At the PBE level, Al4P3Sb in Pmm2 (remark: doubtful) shows a static permittivity of 11.5.

According to PBEsol, CsRb3F4 in Pm-3m has a static permittivity of 8.4.

According to PBEsol, dipotassium trisulfide in Cmc2_1 has a static permittivity of 7.7.

According to r2SCAN, Li3PS4 in I-42m has a static permittivity of 6.6.